Th diffusion along the coincidence interface of Ir(111) with TiN(001), matched at 16:11 surface cells, rotated by 4.3°, TiN strained by 3.6% and 0.3% by r2SCAN meta-GGA (remark: this method missed its lab check; an idealized interface) → segregation energy from its most stable site in bulk Ir (negative if bound) -1.75 eV
Sn solute at the fcc Ir Σ5 (001) twist boundary, 1.35 solute atoms per nm² by DFT (PBEsol) (remark: the same calculation in r2SCAN missed its lab check) → segregation energy from its most stable site in bulk Ir (negative if bound) (most stable site) -0.93 eV
Th diffusion along the coincidence interface of Ir(111) with two sheets of graphene, matched at 13:16 surface cells, rotated by 13.9°, graphene strained by -0.5% and -0.5% by r2SCAN+rVV10 (remark: the same calculation in r2SCAN missed its lab check; an idealized interface) → segregation energy from its most stable site in bulk Ir (negative if bound) -5.02 eV
S diffusion along the coincidence interface of Ir(111) with Si-terminated 3C-SiC(111), matched at 4:3 surface cells, rotated by 30°, SiC strained by 1.9% and 1.9% by r2SCAN meta-GGA (remark: this method missed its lab check; an idealized interface) → segregation energy from its most stable site in bulk Ir (negative if bound) -1.23 eV